formula & symmetry & case & method & distance between the In-P neighbours that the load stretches most (at 0% tensile strain) [Å] & distance between the In-P neighbours that the load stretches most (at 1.2% tensile strain) [Å] & distance between the In-P neighbours that the load stretches most (at 3% tensile strain) [Å] & distance between the In-P neighbours that the load stretches most (at 6% tensile strain) [Å] & distance between the In-P neighbours that the load stretches most (at 9% tensile strain) [Å] & distance between the In-P neighbours that the load stretches most (at 12% tensile strain) [Å] \\
\hline
InP & F-43m & in uniaxial strain normal to (100), lateral lattice held & r2SCAN meta-GGA & 2.558 & 2.568 & 2.583 & 2.610 & 2.636 & 2.664 \\